Simulation summary

r²SCAN predicts that NpNF (Pmmn) has a saturation magnetization of 0.81 T. r²SCAN gives Mn₂CoB₂ (Cmmm) a saturation magnetization of 1.76 T and a Fermi-level spin polarization of 53 %.